First-principles data

Formula  Space group  System  Method  Remark  Result
YAlN2  Pna2_1, #33  -  optB88-vdW  doubtful: it includes the strain energy of another functional's geometry  formation energy -1.8 eV/atom
Sc4RhPd2In  R-3m, #166  Zn at the Pd position (Zn(Pd)), 1 out of 8  HSE06  doubtful: it includes the strain energy of another functional's geometry  substitution energy 1.3 eV
Ga2SSeTe  Cm, #8  P at the S position (P(S)), 1 out of 6  HSE06  -  calculated widest gap near the Fermi level 1.541 eV; calculated gap between filled and empty levels 0.000 eV
ordered Hf0.375Ti0.625N  R-3m, #166  -  r2SCAN  -  lattice constant a 3.079 Å; lattice constant c 60.20 Å
SrCaSn2Te4  P2/m  neutral Te vacancy (next to 2 Ca, 3 Sn and 1 Sr), 32-atom cell  r2SCAN  -  mean outward shift of the defect site's first shell of neighbours -0.089 Å; largest shift of a host atom 0.524 Å
HfW3Pd4Si4  Pm, #6  -  optB86b-vdW  -  density of states within about 0.4 eV of the Fermi level 0.487 states/eV per atom
SrMg6La5  Immm, #71  -  r2SCAN  -  volume 32 Å³/atom
HfVAu4 (110)  P4/mmm, #123  7.4 Å thick film  r2SCAN  doubtful  work function 4.5 eV
Ti2VAu  P4_2/mmc, #131  W at the Ti position (W(Ti)), 1 out of 16  r²SCAN+rVV10  -  density of states within about 0.4 eV of the Fermi level 0.988 states/eV per atom
Au5Ag7  Pmm2, #25  neutral vacant Ag site (Va(Ag)) (site 4 of 5), Ag-rich environment, 36 atoms per supercell  PET-OMAD-S (machine-learned potential)  -  formation energy 0.9 eV
In5NP2Sb2 (11-20)  R3m, #160  8.4 Å thick film  HSE06  -  calculated smallest direct gap 0.960 eV
In3Ga3SSe5  Cm, #8  2D form, number of layers: 1  HISS  doubtful  ionization energy 6.6 eV
RhAl3  P4_2/mnm, #136  -  MS0  -  density of states within about 0.4 eV of the Fermi level 0.215 states/eV per atom
UFe4Sn2 (100)  P4_2/mnm, #136  10.6 Å thick film  PBEsol  doubtful  net magnetic moment 0.6 μB/atom
Na2ScTlCl6  R3  neutral Cl interstitial, 40-atom cell, from the pure elements  mBEEF  doubtful: it includes the strain energy of another functional's geometry  formation energy 0.9 eV
Y2SnTe4  C2/m, #12  -  PBEsol  -  transverse speed of sound in a polycrystal 1.713 km/s; elastic Debye temperature 175.1 K